{"compound": "Ca/Zr co-substituted wurtzite AlN with cation-site fractions of 4.17% Ca and 4.17% Zr", "system": "zero stress, single Al44Ca2Zr2N48 SQS, homogeneous polarization switching via the nonpolar h-BN-like phase", "method": "PBEsol", "remark": "not checked against measurements", "ΔEsw (switching barrier) [meV per formula unit]": 167.8, "energy of the switched state relative to the initial state, with the dopant sites unchanged [meV per formula unit]": 6.3, "half of the polarisation reversal 2P_s along the c-axis [μC/cm²]": 127.1}
{"compound": "o-HfO2 (Pca2₁, polar)", "system": "(011) film at 0% in-plane biaxial strain, single-domain switching, polar and nonpolar (spacer) layers trading places", "method": "LDA", "remark": "not checked against measurements", "ΔEsw (switching barrier) [meV per formula unit]": 82.4, "half of the polarisation reversal 2P_s along the c-axis [μC/cm²]": 56.8}